HfSiO4 [I41/amd], Si on Hf's site next to Si on Hf's site, charge +1, spin 1/2, about C1 symmetry, nucleus: Si with 4 O at 1.59 to 1.68 Å, part of the defect, 3.97 Å from the atom with the most spin; r²SCAN on HSE06 geometries; Voronoi atomic spin population ρ: 0.000 electrons
Ge, substitutional mercury impurity, at the measured lattice, charge 0, spin 1, about C3v symmetry, nucleus: Ge with 4 Ge at 2.45 Å, 6.19 Å from the atom with the most spin, mean of 6 alike; r²SCAN on HSE06 geometries (remark: the ground state is unsure; probably depends on the cell's size; sensitive to the k-mesh); Voronoi atomic spin population ρ: 0.033 electrons